Calculated properties

* Si–O bond cleavage in SiF3-OSi(OH)3 (a cluster model of SiO2) by F⁻ in aqueous solution, 1 extra explicit H2O, etchant concentration 1 mol/L, stepwise via adduct: DLPNO-CCSD(T)/CBS//B3LYP-D4 plus ωB97M-V/SMD solvation (remark: this method missed its lab check; the change with temperature is unreliable; with so few waters the barrier may be far off) log10 of the pseudo-first-order Eyring rate constant per bond in s⁻¹ at 80 °C and 1 mol/L etchant 0.6
* cleavage of the Si–Ge bond by aqueous NH2O⁻ in the Si(GeH3)3-GeH3 cluster model of SiGe, 1 M etchant, 3 more waters treated explicitly, associative channel: PBE0-D3(BJ)/SMD//B3LYP-D4 (remark: this method missed its lab check; the change with temperature is unreliable; ωB97M-V's barriers for Ge and SiGe are far above those from measured etch rates) log10 of the pseudo-first-order Eyring rate constant per bond in s⁻¹ at 80 °C and 1 mol/L etchant -0.8
* Si-H bond oxidation by HO2⁻ in water, with the SiH(NH2)2-H cluster representing hydrogen-rich nitride or polysilazane, with 3 extra water molecules treated explicitly, 1 mol L⁻¹ etchant, oxidation via a multistep mechanism: PBE0-D3(BJ)/SMD//B3LYP-D4 (remark: this method missed its lab check; the change with temperature is unreliable; probably overstates the barrier, as another protonated group would leave first) log10 of the pseudo-first-order Eyring rate constant per bond in s⁻¹ at 80 °C and 1 mol/L etchant 2.9
* the aqueous cleavage of the In-N bond of InF2(H2O)-NHIn(OH)2(H2O) (a cluster model of InN) by HF2⁻, 3 further explicit waters, etchant at 1 mol/L, a path on which the metal first binds the new group: PBE0-D3(BJ)/SMD//B3LYP-D4 (remark: this method missed its lab check; the change with temperature is unreliable; the metal has fewer neighbors than in many solids, so may react far more easily than its film; the metal may hold too few waters; ωB97M-V's barriers on metals are below measured ones; forms with a further bridge, which can be much lower, were left out) log10 of the pseudo-first-order Eyring rate constant per bond in s⁻¹ at 80 °C and 1 mol/L etchant 2.8